Simulation summary

With RPBE//r2SCAN+rVV10, we obtain for the removal of one surface atom as RuO4(g) on bare Ru(0001) following oxygen adsorption, 15.9 × 10¹⁴ cm⁻² O added (0.76 nm² slab cell) (remark: not checked against measurements; an upper bound) a lowest removal energy found among the sites, with any ligands supplied by the surface of 2.82 eV.